Crystal  Case  Functional  Remark  Result
gas-phase reaction InMe3 → InMe2 + Me  -  a collision-limit estimate on CCSD(T)//PBE0-D3(BJ)  not checked against measurements  log10 of an upper bound on the high-pressure rate constant in s⁻¹ (200 °C) -11.0; log10 of an upper bound on the high-pressure rate constant in s⁻¹ (300 °C) -5.9; log10 of an upper bound on the high-pressure rate constant in s⁻¹ (400 °C) -2.3
Cl adsorbed on clean Al(100), coverage 0.8 nm⁻²  1.27 nm² cell  rev-vdW-DF2//r²SCAN+rVV10  r2SCAN+rVV10 missed its lab check on level shifts  work function 4.50 eV; change in work function from the unmodified surface 0.06 eV
NH2 adsorbed on Ru(0001) precovered with 1.3 dmpd per nm²  1.59 nm² cell, dmpd: 2,4-dimethylpentadienyl  optB88-vdW//rev-vdW-DF2  the same calculation in rev-vdW-DF2 missed its lab check on clean surfaces  formation energy (against NH3(g) and H2(g)) -0.60 eV
bare TiN(100)  Hf atom (bonded to 3 N and 5 C, and to N of the surface) of intact adsorbed HfCp(NMe2)3, coverage 0.86 per nm²  r²SCAN on r²SCAN+rVV10 geometries  -  Bader charge of Hf (ground state) 2.25 e; Bader charge of Hf (with the core hole, counting its charge) 1.92 e; adsorbate's gain of Bader electrons with the core hole (which overstates the charge transfer) 1.13